Computed values

CO2 adsorbed on Si(100)-(2×1), with one OH and one H on each dimer, and every OH on the same side of the row, coverage 0.85 per nm², reacted: 1 of its O on 1 Si, its C on 1 Si, inserted into a surface bond, and in the surface 1 Si-Si bond opened by HSE06-D3//r²SCAN+rVV10 (remark: not checked against measurements; other products may be lower) => reactive adsorption energy relative to the gas-phase molecule (negative = exothermic) -0.61 eV
acetic acid adsorbed on bare TiN(111), ending in Ti, coverage 1.08 per nm², reacted: split into C2H3O2 (on Ti) and H (on Ti), 1 O-H bond opened by vdW-DF2 (remark: the same calculation in r2SCAN+rVV10 missed its lab check; other products may be lower) => reactive adsorption energy relative to the gas-phase molecule (negative = exothermic) -4.90 eV
Pt(MeCp)Me3 adsorbed on bare Ge(100), with buckled dimers (p(2×2)), coverage 0.78 per nm², reacted: split into PtC8H13 (on Ge) and CH3 (on Ge), 1 Pt-C bond opened by ωB97M-V//r²SCAN+rVV10 (remark: the same calculation in r2SCAN+rVV10 missed its lab check; other products may be lower) => reactive adsorption energy relative to the gas-phase molecule (negative = exothermic) -2.93 eV
EtSH adsorbed on bare β-Ga2O3(010), coverage 0.73 per nm², reacted: split into C2H5S (on Ga) and H (on O), 1 S-H bond opened by rev-vdW-DF2//r²SCAN+rVV10 (remark: not checked against measurements; the surface is metastable, as it has a lower form; other products may be lower) => reactive adsorption energy relative to the gas-phase molecule (negative = exothermic) -2.67 eV
AlMe2(OiPr) adsorbed on bare Si0.5Ge0.5(100), with buckled dimers (p(2×2)), coverage 0.82 per nm², reacted: split into AlC4H10O (on Ge and Si) and CH3 (on Si), 1 Al-C bond opened by r²SCAN+rVV10 (remark: this method missed its lab check; one random arrangement of the alloy; counts from the monomer, though the vapour can be largely dimers; other products may be lower) => reactive adsorption energy relative to the gas-phase molecule (negative = exothermic) -3.31 eV
Ta(NtBu)(NEt2)3 adsorbed on hydroxylated anatase TiO2(001), with 4.7 terminal OH per nm², coverage 0.39 per nm², reacted: TaC16H40N4 (with H from the surface, unbound) by rev-vdW-DF2//r²SCAN+rVV10 (remark: not checked against measurements; the real surface's reconstruction is left out; other products may be lower) => reactive adsorption energy relative to the gas-phase molecule (negative = exothermic) -1.84 eV
PCl3 adsorbed on bare TiSi2(001), Strukturbericht type C54, coverage 0.64 per nm², reacted: split into P (on Si and Ti) and 3 × Cl (on Ti), 3 P-Cl bonds opened by r²SCAN+rVV10 (remark: not checked against measurements; the thin slab distorts; the surface is metastable, as it has a lower form; other products may be lower) => reactive adsorption energy relative to the gas-phase molecule (negative = exothermic) -7.56 eV
HI/CoSi2(111), clean surface, Si-Co-Si trilayer termination, coverage 0.91 per nm², reacted: split into I (on Co and Si) and H (on Co), 1 I-H bond opened by vdW-DF2 (remark: not checked against measurements; other products may be lower) => reactive adsorption energy relative to the gas-phase molecule (negative = exothermic) -1.24 eV
atomic O adsorbed on α-cristobalite SiO2(101) with 4.9 Cl per nm², coverage 0.61 per nm², reacted: OCl (with Cl from the surface, on Si) by rev-vdW-DF2//r²SCAN+rVV10 (remark: not checked against measurements; other products may be lower) => reactive adsorption energy relative to the gas-phase molecule (negative = exothermic) -3.06 eV
H2O on the unpassivated (111) face of bixbyite-phase Y2O3, coverage 0.52 per nm², reacted: split into OH (on Y) and H (on O), 1 O-H bond opened by HSE06-D3//r²SCAN+rVV10 (remark: other products may be lower) => reactive adsorption energy relative to the gas-phase molecule (negative = exothermic) -2.35 eV
SiH2(NEt2)2 adsorbed on amorphous InGaZnO4 with 6.9 OH per nm², coverage 0.43 per nm², reacted: SiC8H23N2 (with H from the surface, on Ga and O) by RPBE-D3//r²SCAN+rVV10 (remark: not checked against measurements; one small patch, and a learned potential made the glass; the surface is metastable, as it has a lower form; other products may be lower) => reactive adsorption energy relative to the gas-phase molecule (negative = exothermic) -2.10 eV
HBr on amorphous HfO2 with fluorine at 6.7 per nm², coverage 0.84 per nm², reacted: split into Br (on Hf) and H (on O), 1 Br-H bond opened by r²SCAN+rVV10 (remark: not checked against measurements; one small patch, and a learned potential made the glass; the surface is metastable, as it has a lower form; other products may be lower) => reactive adsorption energy relative to the gas-phase molecule (negative = exothermic) -1.50 eV